Calculated properties

PET-OMat-S (machine-learned potential) run on SnCuAg [Pmc21] finished: atomic volume = 19.0 Å³/atom
r2SCAN+SOC run on ordered Sn0.5Ge0.5 [P-6m2], [0001] axis strained by +1.5%, remaining dimensions unchanged finished: calculated bandgap = 0.00 eV
GGA-PBEsol run on Al2InP3 [P3m1], 1 GPa (remark: without LO-TO splitting) finished: highest-frequency Γ mode without LO–TO splitting = 443 1/cm
HISS run on InZnNi2Pt2Sc2 [P-4m2] finished: atomic volume = 15.6 Å³/atom